Simulation summary

Compound	Space group	Case	Method	Result
(10-2) AsTeSe surface	C2/m	-	r2SCAN+rVV10	VBM depth below vacuum 4.84 eV
AuCu3-type ScPd3	-	neutral palladium vacancy	r2SCAN with the RPA's correction	formation energy of a neutral Pd vacancy including the random phase approximation correction 2.05 eV
A15 V3Au	-	-	r2SCAN	magnetic moment per atom 0.00 μB per atom
(111) CuAl2-type Ta2Ni surface	-	without spin polarization	r2SCAN	vacuum work function 4.23 eV